MACE-MPA-0 (machine-learned potential) gives BaZn2BiP [F222] (remark: doubtful) a mean atomic volume of 24.6 Å^3/atom.
DFT (LDA) gives SnPbGeSi [I212121] an electronic density of states near the Fermi level (within about 0.4 eV) of 0.151 states/eV per atom.
SOGGA11 predicts that CaPdGa2Pb [I4mm] (remark: doubtful: it relaxed to a cell whose proportions differ from the given one's by over 8%) has an electronic density of states near the Fermi level (within about 0.2 eV) of 0.381 states/eV per atom.
DFT (LDA) gives inverse perovskite Sr3SnO an enthalpy of formation of -1.72 eV atom⁻¹.